DFT results

DFT (r2SCAN) predicts that Zr3AsTe3 (P21/m) (face: (1 0 1), rich: Te) has a surface energy of the lowest termination of (101) at the Te-rich limit of 0.34 J/m².